Computed values

Within HSE06 ΔSCF on r2SCAN geometries, a S substitutional on O adjacent to a Ca substitutional on Hf in monoclinic HfO₂ in P2₁/c (charge 0, on the O site with 3 Hf at 2.04 to 2.14 Å, atom: O with 1 S at 1.70 Å, 2 Hf at 2.11 to 2.44 Å and 1 Ca at 2.24 Å, 1.7 Å from the defect) (remark: such values missed their lab check) is found to have a core-level O 1s binding-energy shift (relative to the same site in the perfect crystal) of 1.72 eV and a core-level O 1s binding-energy shift (relative to the mean over O's sites in the perfect crystal) of 1.46 eV.
Within PBEsol ΔSCF on r2SCAN geometries, an O atom (bonded to 1 Ti at 1.92 Å, 1 Mo at 2.01 Å and 1 Hf at 2.05 Å; bonded to the added Ti; 1.9 Å into the monoclinic HfO2(010) from the electrode's outer plane) at Ti on Hf's site (3.2 Å into the monoclinic HfO2(010) from the electrode's outer plane) in a stack of monoclinic HfO₂(010) film with Mo(110) top and bottom electrodes and 5.6 × 10¹⁴ cm⁻² of extra oxygen (remark: atoms' shifts narrowly missed their lab check; one small model of the interface) is found to have a core-level O 1s binding-energy shift (relative to the same atom without the defect) of -0.03 eV, an initial-state part of the O 1s shift (relative to the same atom without the defect) of 0.17 eV and a final-state (screening) part of the O 1s shift (relative to the same atom without the defect) of -0.20 eV.
An O atom (bonded to 2 Si at 1.60 to 1.68 Å with an angle of 146°; 2.5 Å from the defect's centre; at the Si/SiO2 interface at the channel's upper face) at interstitial H (charge +1; 0.9 Å into the Si from the Si/SiO2 interface at the channel's upper face) in a stack of HfO2/SiO2 on Si(001) was studied in HSE06 ΔSCF (remark: atoms' shifts narrowly missed their lab check; one small model of the interface), where its core-level O 1s binding-energy shift (relative to the same atom without the defect) equals 0.99 eV.
Within HSE06 ΔSCF on r2SCAN geometries, an O atom (neighbours Ga at 2.09 Å (which has 5 O), In at 2.15 Å (5 O), In at 2.18 Å (6 O), In at 2.23 Å (6 O); 2.95 Å from the defect) at interstitial H (charge -1; as H on metal; nearest metals In at 1.9 Å, In at 2.0 Å, Ga at 3.2 Å, Ga at 3.2 Å and In at 3.5 Å) in amorphous In-Ga oxide (In:Ga = 1:2) (remark: not checked against measurements; a learned potential made the glass; usually not the lowest form at this charge; includes a lasting rearrangement of the glass; without the cell's charged background, about 0.2 eV higher per unit of positive charge) is found to have a core-level O 1s binding-energy shift (relative to its element's mean in the defect-free film) of 0.04 eV.
Within HSE06 ΔSCF, an O atom (bonded to 2 Al at 1.76 to 1.91 Å and 1 In at 2.11 Å; 0.9 Å into the amorphous Al2O3 from the interface) in a stack of amorphous Al₂O₃ on an amorphous InGa₃Zn₂O₈ substrate (remark: atoms' shifts narrowly missed their lab check; one small model of the interface) is found to have a core-level O 1s binding-energy shift (relative to the mean line inside the amorphous Al2O3) of -0.34 eV.
An O atom (bonded to 3 Zn at 1.97 to 2.06 Å and 1 In at 2.07 Å; 4.4 Å from the defect's centre; 2.8 Å into the amorphous InGaZn4O7 from the interface) at an O vacancy (charge +2; 0.6 Å into the amorphous InGaZn4O7 from the interface) in a stack of amorphous HfO₂ on an amorphous InGaZn₄O₇ substrate was studied in PBEsol ΔSCF on HSE06 geometries (remark: atoms' shifts narrowly missed their lab check; one small model of the interface; includes a wider rearrangement of the stack), where its core-level O 1s binding-energy shift (relative to the same atom without the defect) equals 0.73 eV, its initial-state part of the O 1s shift (relative to the same atom without the defect) equals 0.70 eV and its final-state (screening) part of the O 1s shift (relative to the same atom without the defect) equals 0.03 eV.
An O atom (in C3H8O3V; bonded to C and V) of the adsorbed product of the step O-VO(OiPr)2* + H2O → O-VO(OH)(OiPr)* + iPrOH (earlier: VO(OiPr)3 binds at O-H and loses OiPr as iPrOH) on α-cristobalite SiO₂(101) with 4.9 Q³ silanols/nm² (coverage 0.61 × 10¹⁴ cm⁻²) was studied in r2SCAN ΔSCF on r2SCAN+rVV10 geometries (remark: not checked against measurements; the product may have lower forms), where its core-level O 1s binding-energy shift (relative to O bonded to C and V in gaseous VO(OiPr)3) equals 0.70 eV, its initial-state part of the O 1s shift (relative to O bonded to C and V in gaseous VO(OiPr)3) equals 1.25 eV and its final-state (screening) part of the O 1s shift (relative to O bonded to C and V in gaseous VO(OiPr)3) equals -0.55 eV.
Within PBEsol ΔSCF on HSE06 geometries, an O atom (bonded to 2 Si at 1.62 Å with an angle of 125°; 2.6 Å from the defect's centre; 1.3 Å into the amorphous SiO2 from the interface) at interstitial H (charge -1; 3.8 Å into the amorphous SiO2 from the interface) in a stack of amorphous Al2O3 on amorphous SiO2 (remark: atoms' shifts narrowly missed their lab check; one small model of the interface; atoms move off their sites) is found to have a core-level O 1s binding-energy shift (relative to the same atom without the defect) of -1.00 eV, an initial-state part of the O 1s shift (relative to the same atom without the defect) of -0.88 eV and a final-state (screening) part of the O 1s shift (relative to the same atom without the defect) of -0.12 eV.
An O atom (bonded to 2 Si at 1.60 to 1.63 Å with an angle of 158°; 3.5 Å from the defect's centre; 1.0 Å into the Si from the interface) at a Si dangling bond (backed by three Si, a model of the Pb1 centre) with added O (charge 0; spin moment 1 μB; 0.6 Å into the Si from the interface) in a stack of SiO₂ film on the Si(001) substrate was studied in HSE06 ΔSCF (remark: atoms' shifts narrowly missed their lab check; one small model of the interface; the mean of any spin-split line; the defect has rebonded away from its first site; includes this model's interface dipole), where its core-level O 1s binding-energy shift (relative to the mean line inside the amorphous SiO2 without the defect) equals -1.51 eV.
An O atom (in C2H7O3Ti; bonded to C and Ti, and to Ti of the surface) of the adsorbed product of the step O-Ti(OMe)3* + H2O → O-Ti(OH)(OMe)2* + MeOH (earlier: Ti(OMe)4 monomer binds at O-H and loses OMe as MeOH) on (001)-oriented anatase TiO₂ after surface hydroxylation (4.7 × 10¹⁴ terminal OH groups/cm²) (coverage 0.78 × 10¹⁴ cm⁻²) was studied in HSE06 ΔSCF on r2SCAN+rVV10 geometries (remark: not checked against measurements; the real surface's full reconstruction is left out; the product may have lower forms), where its core-level O 1s binding-energy shift (relative to O bonded to C and Ti in gaseous Ti(OMe)4) equals 0.41 eV.
Within HSE06 ΔSCF on r2SCAN geometries, the O atom (of those within 4 Å) whose 1s level changes most at an O vacancy holding one H (charge -1; with two electrons trapped on metals) in amorphous indium gallium zinc oxide with an atomic ratio of In:Ga:Zn = 1:1:4 (remark: not checked against measurements; a learned potential made the glass; without the cell's charged background, about 0.2 eV higher per unit of positive charge; most sites may ionize in a larger cell; some sites include a lasting rearrangement of the glass; most sites are probably less stable than at charge +1) is found to have a core-level O 1s binding-energy shift (relative to its element's mean in the defect-free film, mean over 22 sites) of -0.42 eV, a core-level O 1s binding-energy shift (relative to its element's mean in the defect-free film, lowest of 22 sites) of -1.47 eV, a core-level O 1s binding-energy shift (relative to its element's mean in the defect-free film, highest of 22 sites) of 0.68 eV, a core-level O 1s binding-energy shift (relative to its element's mean in the defect-free film, mean over the 3 sites where it's bonded to 1 In, 1 Ga and 2 Zn) of -0.09 eV and a core-level O 1s binding-energy shift (relative to its element's mean in the defect-free film, mean over the 4 sites where it's bonded to 1 In and 3 Zn) of -1.04 eV.
Within HSE06 ΔSCF, an O atom (bonded to 2 Al at 1.80 to 1.96 Å and 1 Ge at 1.89 Å; 2.1 Å from the defect's centre; 1.8 Å into the amorphous Al2O3 from the interface) at a Ge dangling bond (backed by three Ge) with added F (charge 0; 0.4 Å into the amorphous Al2O3 from the interface) in a stack of Al₂O₃ film on the Ge(001) substrate (remark: atoms' shifts narrowly missed their lab check; one small model of the interface; the defect has rebonded away from its first site) is found to have a core-level O 1s binding-energy shift (relative to the same atom without the defect) of 0.15 eV.
Within PBEsol ΔSCF on HSE06 geometries, an O atom (bonded to 1 Ga at 1.84 Å, 1 Zn at 1.96 Å and 1 In at 2.05 Å; 1.5 Å from the defect's centre; 5.9 Å into the amorphous In3GaZn2O8 from the interface) at an O vacancy (charge 0; 6.8 Å into the amorphous In3GaZn2O8 from the interface) in a stack of amorphous Al₂O₃ on an amorphous In₃GaZn₂O₈ substrate (remark: atoms' shifts narrowly missed their lab check; one small model of the interface; includes a wider rearrangement of the stack; atoms move off their sites) is found to have a core-level O 1s binding-energy shift (relative to the same atom without the defect) of -0.47 eV, an initial-state part of the O 1s shift (relative to the same atom without the defect) of -0.41 eV and a final-state (screening) part of the O 1s shift (relative to the same atom without the defect) of -0.06 eV.
Within r2SCAN ΔSCF, an O atom (neighbours Ga at 1.89 Å (which has 5 O), Zn at 1.90 Å (4 O), Zn at 1.94 Å (4 O); 3.25 Å from the defect) at an O vacancy holding two H (charge 0; as two H on metals; the missing O was bonded to 1 Ga and 3 Zn; nearest metals Zn at 1.6 Å, Ga at 2.0 Å, Zn at 2.2 Å, Zn at 2.3 Å and Ga at 3.3 Å) in amorphous Ga-Zn oxide (Ga:Zn = 1:5) (remark: not checked against measurements; a learned potential made the glass) is found to have a core-level O 1s binding-energy shift (relative to its element's mean in the defect-free film) of -0.35 eV.
An O atom (bonded to 2 Si at 1.61 to 1.68 Å with an angle of 125°; 2.5 Å from the defect's centre; 0.9 Å into the amorphous SiO2 from the interface at the Si face (0001) of 4H-SiC) at an O vacancy with added H (charge +1; 0.8 Å into the amorphous SiO2 from the interface at the Si face (0001) of 4H-SiC) in a stack of nitrided SiO2 on the polar faces of 4H-SiC was studied in PBEsol ΔSCF on HSE06 geometries (remark: atoms' shifts narrowly missed their lab check; one small model of the interface; a lower structure may be missing), where its core-level O 1s binding-energy shift (relative to the mean line inside the amorphous SiO2 without the defect) equals 0.31 eV, its initial-state part of the O 1s shift (relative to the mean line inside the amorphous SiO2 without the defect) equals 1.23 eV and its final-state (screening) part of the O 1s shift (relative to the mean line inside the amorphous SiO2 without the defect) equals -0.92 eV.
Within LAK ΔSCF on r2SCAN geometries, the O atom (of those within 4 Å) whose 1s level changes most at an O vacancy holding two H (charge 0) in amorphous Ga-Zn oxide (Ga:Zn = 1:1) (remark: not checked against measurements; a learned potential made the glass; some sites include a lasting rearrangement of the glass) is found to have a core-level O 1s binding-energy shift (relative to its element's mean in the defect-free film, mean over 8 sites) of 0.05 eV, a core-level O 1s binding-energy shift (relative to its element's mean in the defect-free film, lowest of 8 sites) of -0.89 eV, a core-level O 1s binding-energy shift (relative to its element's mean in the defect-free film, highest of 8 sites) of 0.54 eV and a scatter (1σ) of the core-level O 1s binding-energy shift (over 8 sites) of 0.52 eV.